{"formula": "Fe2GaNi", "sg": "I4/mmm", "case": "(100) face, 5.2 Å film", "xc": "BEEF-vdW", "electron work function [eV]": 4.63}